rutile hafnium(IV) oxide
functional: DFT-PBE
ΔE vs. fluorite phase: -66.10 meV/atom

monoclinic ZrO2 (P21/c)
functional: DFT-PBE
ΔE vs. fluorite phase: -70.67 meV/atom